Computed values

DFT-HSE06 predicts that a neutral Ge vacancy (site 5 of 6) in Sn2Ge6Se7Te (Pm) (32-atom cell) (remark: doubtful: the cells may differ in a second way, such as a distortion that only some of them made, so their differences needn't come from the stated change) has a computed E$_{gap}$ (HOMO-LUMO) of 0.000 eV. DFT (LDA) predicts that the Cd$_{i}$[0] defect in orthorhombic Cd$_{2}$SnO$_{4}$ (periodic cell with 28 atoms) has a computed E$_{gap}$ (HOMO-LUMO) of 0.000 eV. DFT-PBEsol predicts that ordered PbSe$_{0.5}$Te$_{0.5}$ (Imma) has a computed E$_{gap}$ (HOMO-LUMO) of 0.000 eV. GAM predicts that the V$_{Ga}$[0] defect (site 1 of 2) in Ga$_{2}$Al$_{3}$P$_{2}$Sb$_{3}$ (R3m) (periodic cell with 40 atoms) (remark: doubtful: the moment doesn't fit the electron count, so bands are partly filled on this k-mesh) has a computed E$_{gap}$ (HOMO-LUMO) of 0.000 eV. DFT-HSE06 gives the Ag$_{Mg}$ defect (site 2 of 6) in ordered Mg$_{0.75}$Zn$_{0.25}$O (R3m) (16.7% Ag-doped) a computed E$_{gap}$ (HOMO-LUMO) of 1.771 eV, a total magnetic moment per cell of 1 μ_B and a maximum spin magnetic moment on a single atom of 0.410 μ_B. HSE12s predicts that Si substituting for Zn in zinc-blende ZnS (F-43m) (1 in 16) has a computed E$_{gap}$ (HOMO-LUMO) of 1.855 eV. GFN1-xTB (tight binding) gives a neutral Se vacancy (site 7 of 7) in WMo3Se7Te (Pm) (24-atom cell) (remark: doubtful: it relaxed to a cell whose proportions differ from the given one's by over 8%) a computed E$_{gap}$ (HOMO-LUMO) of 0.180 eV. DFT-r2SCAN predicts that Sn substituting for P (4-fold site) in CsCd4P3 (P4/mmm) (1 in 12) has a computed E$_{gap}$ (HOMO-LUMO) of 0.000 eV. DFT-HSE06 predicts that the Nb$_{Zr}$ defect in a sheet of Hf$_{2}$ZrS$_{4}$Se$_{2}$ (1 out of 4) has a computed E$_{gap}$ (HOMO-LUMO) of 1.054 eV, a total magnetic moment per cell of 1 μ_B and a maximum spin magnetic moment on a single atom of 0.660 μ_B. DD-r²SCANH predicts that the P$_{i}$[0] defect in CsCaP (P4/nmm) (periodic cell with 48 atoms) has a computed E$_{gap}$ (HOMO-LUMO) of 1.360 eV, a total magnetic moment per cell of 1 μ_B and a maximum spin magnetic moment on a single atom of 0.212 μ_B. EV93 gives Cr substituting for Fe in LiLa2FeO6 (R-3) (1 in 4) (remark: not the ground state) a computed E$_{gap}$ (HOMO-LUMO) of 0.024 eV. DFT (LDA) predicts that the Ga$_{Sb}$[0] defect in ordered GaAs$_{0.75}$Sb$_{0.25}$ (I$\bar{4}$2m) (periodic cell with 32 atoms) has a computed E$_{gap}$ (HOMO-LUMO) of 0.000 eV.